tetragonal La4Pd2Zn2BC (I4/mmm) (-2.4% uniaxial strain along [100]) was studied in optB88-vdW, where its density of states within about 0.2 eV of the Fermi energy equals 0.685 states/eV per atom.
Within SCAN+rVV10, tetragonal ordered AlAs0.5Sb0.5 (P-4m2) is found to have a me* of 0.17 mₑ.
B33 NiTi (-1.5% biaxial strain in the (001) plane) was studied in WC, where its density of states within about 0.2 eV of the Fermi energy equals 0.708 states/eV per atom and its average Fermi velocity equals 2.076 10⁵ m/s.
Within TASK, orthorhombic ordered AlAs0.25Sb0.75 (Pmm2) is found to have a me* of 0.28 mₑ.